First-principles data

La2NiIr [Amm2] by r2SCAN meta-GGA → ρ_calc 9.38 g/cm^3, E_hull (compound itself excluded from the hull) 27 meV per atom, cohesion energy 5.46 eV/atom, DOS at the Fermi level 0.59 per eV per atom
BRbS2 [R-3c] by r2SCAN+rVV10 → ρ_calc 2.51 g/cm^3, E_hull (compound itself excluded from the hull) -39 meV per atom, cohesion energy 4.34 eV/atom
Hg2Mo2O7 [P2/c] by r2SCAN meta-GGA → ρ_calc 6.98 g/cm^3, E_hull (compound itself excluded from the hull) -4 meV per atom, cohesion energy 4.55 eV/atom
rock-salt neodymium bismuthide by r2SCAN+rVV10 → ρ_calc 8.64 g/cm^3, DOS at the Fermi level 0.118 per eV per atom